First-principles data

Q: What does harmonic transition-state theory on rev-vdW-DF2 give for the reaction SiHOC(CH3)(CHC(CH3)(O))* → acac* + SiH* on Rh(211) (acac: acetylacetonate) (remark: this method missed its lab check on barriers; a bond is so stretched that an adsorbate may be little more than its pieces)?
A: The log10(k1/s⁻¹), forward step, T = 200 °C is 9.1, the log10(k1/s⁻¹), forward step, T = 300 °C is 9.8 and the log10(k1/s⁻¹), forward step, T = 400 °C is 10.3.

Task: estimate the r2SCAN result for an O atom (bonded to 2 In and 1 Ga; 3.23 Å from the defect) at an O vacancy (charge 0; the missing O was bonded to 1 In and 2 Zn; nearest metals Zn at 1.6 Å, In at 1.8 Å, Zn at 2.1 Å, Zn at 3.8 Å and In at 4.0 Å) in amorphous InGaZnO4 of low density (5.24 g/cm³) (remark: such values missed their lab check; a learned potential made the glass).
Answer: ¹⁷O C_Q 4.72 MHz and electric-field-gradient (EFG) asymmetry η 0.29

Q: What does HSE06 give for an interstitial Ru atom in monoclinic HfO2 (most stable configuration on the diffusion path) (remark: not checked against measurements)?
A: The relaxation volume in charge state +1 with the Fermi level at the valence band maximum is 8.8 Å3 and the relaxation volume at charge +1, Fermi level at the bottom of the conduction band is 8.9 Å3.

Task: estimate the LAK + Landauer transport result for an C guest atom in an interstitial hole of the asymmetric 70° (10 -6 -4 1)/(8 -6 -2 -9) grain boundary of A3 (hcp) Ru (site ranked 3 of 94 by stability with a machine-learned interatomic potential (1 = most stable), 0.99 solute atoms/nm²) (remark: the same calculation in r2SCAN missed its lab check on pure metals' clean boundaries).
Answer: excess specific resistance relative to the clean boundary 0.006 fΩ m², ASR (area-specific resistance) 0.771 fΩ m², mean electron reflectivity seen from the (10 -6 -4 1) grain 52.0 %, mean electron reflectivity seen from the (8 -6 -2 -9) grain 57.8 % and areal Landauer conductance 0.7120 ×10¹⁵ S/m²

Q: What does PBEsol (partly with r2SCAN force constants) + T-matrix and Boltzmann transport give for Cu replacing Ga in wurtzite GaN (q = -1, 1 unpaired spin, defect density 1e20 cm⁻³, RTA at 300 K without phonon-carrier scattering) (remark: the same calculation in r2SCAN missed its lab check on dopants that give free carriers; the defect's scattering is probably a little low; leaves out scattering by the defect's spin or reorientation; sensitive to a small gap between the defect's levels)?
A: The frequency below which phonons contribute 50% of κL is 4.9 THz and the MFP at the 50% point of the phonon thermal conductivity accumulation function is 87 nm.

Task: estimate the transition-state theory on ωB97M-V//r2SCAN+rVV10 result for the reaction O-H* + Ni(acac)2 → O-Ni(acac)* + Hacac (first ligand exchange) on hydroxylated α-cristobalite SiO2(101) with 4.9 single silanols per nm² (1.63 nm² surface cell) (remark: r2SCAN+rVV10 missed its lab check on barriers; a spin crossing wasn't calculated; its electronic state is in doubt; the products lie above the transition state).
Answer: log10[k(100 °C)/s⁻¹], starting from the adsorbed state 0.5, log10[k(200 °C)/s⁻¹], starting from the adsorbed state 3.2, log10[k(300 °C)/s⁻¹], starting from the adsorbed state 4.9 and log10[k(400 °C)/s⁻¹], starting from the adsorbed state 6.1

Task: estimate the optB88-vdW on rev-vdW-DF2 geometries result for an ordered monolayer of the alkyne C6H10 (Si-H* + R-C≡CH → Si-CH=CHR*, R = butyl) on Si(111):H (1 H per topmost Si) (molecular coverage 3.91 nm⁻², 2 per periodic cell) (remark: not checked against measurements).
Answer: SAM formation energy per molecule vs the unfunctionalized surface and gas-phase precursor (negative if exothermic) -2.44 eV

Task: estimate the r2SCAN result for Al substituting for Cu at the metastable form of the coincidence interface of Al-terminated θ-CuAl2(001) with N-terminated WC-type TaN(0001) (most stable site, one antisite atom per 1.08 nm², matched at 3:15 surface cells, rotated by 15°, TaN strained by 0.1% and -3.7%) (remark: an idealized interface, with no sites tried inside the TaN; the clean interface may be only metastable; a lower structure may exist).
Answer: distance from the Al antisite atom to the nearest other Al atom 2.61 Å, nearest-neighbour Al-Cu distance of the antisite atom 2.68 Å and Voronoi cell volume of the Al antisite atom 17.6 Å3

Q: What does r2SCAN give for a pair made of a Si vacancy defect and P replacing Si in NiSi2 in Fm-3m (most stable configuration on the diffusion path) (remark: not checked against measurements)?
A: The trace of the relaxation volume tensor is -9.2 Å3.

Task: estimate the RPBE//rev-vdW-DF2 result for the reaction Mo((CH3)3CN)(N(CH3)2)2* → Mo((CH3)3CN)(N(CH3)2)* + N(CH3)2* on Mo(110).
Answer: energy barrier for the surface reaction from the adsorbed initial state 0.90 eV

Q: What does ωB97M-V/C-PCM//B3LYP-D4 give for the aqueous reaction H2O + H16OSi10 (SMILES O[SiH]1[SiH]2[SiH2][SiH]3[SiH2][SiH]([SiH2]2)[SiH2][SiH]1[SiH2]3) → H16O2Si10 (SMILES O[Si]1(O)[SiH]2[SiH2][SiH]3[SiH2][SiH]([SiH2]2)[SiH2][SiH]1[SiH2]3) + H2 (un-ionized molecules at 1 M in pure water, without explicit solvation) (remark: checked against only a few measurements)?
A: The Gibbs free energy change for the reaction at 25 °C is -82.5 kJ mol⁻¹.

Q: What does r2SCAN+rVV10 give for tetragonal (P42/nmc) ZrO2 (clamped to the polar phase's (111) plane at +1% biaxial strain, in its own lowest orientation) (remark: this method missed its lab check)?
A: The energy relative to the polar orthorhombic Pca2_1 film is 26.2 meV per formula unit.

Task: estimate the transition-state theory on HSE06-D3(BJ)//r2SCAN+rVV10 with a ωB97M-V cluster correction result for the reaction SiHCl* → Si* + HCl(g) (elimination from an adsorbed fragment; the group's Cl leaves with one of its own H atoms) bridging neighbouring atoms of two dimers in one row (Ge and Ge) on H-terminated Si(001)-(2×1) with one monolayer of Ge on top, bare only at the reaction site (2.36 nm² surface cell) (remark: not checked against measurements).
Answer: log10 of the rate constant in s⁻¹ at 400 °C -7.2, log10 of the rate constant in s⁻¹ at 600 °C -2.3, log10 of the rate constant in s⁻¹ at 800 °C 0.8 and log10 of the rate constant in s⁻¹ at 1000 °C 2.9

Q: What does PBEsol give for TaN in P-6m2 (WC-type structure, under a constant hydrostatic pressure of 4 GPa, in tension along [0001], other stresses relaxed, stress and strain counted from the hydrostatic state)?
A: The true stress in tension at 15% strain is 88.2 GPa.

Q: What does r2SCAN ΔSCF on r2SCAN+rVV10 geometries give for a surface Al atom (bonded to F and 3 O; 1.6 Å below the adsorbate-free surface's top heavy atom) beside intact adsorbed H2S on am-Al2O3 with a surface F concentration of 7.2 at./nm² (surface concentration Γ = 0.90 nm⁻²) (remark: its lab check passed, but had no case like this; one small patch, and a learned potential made the glass; the surface is metastable, as it has a lower form; its calibration, in a metal, may not carry over; a bond of the surface opens)?
A: The Al 2p3/2 core ionization energy (relative to the vacuum level of the surface with no adsorbate, calibrated using one experimental peak) is 81.04 eV.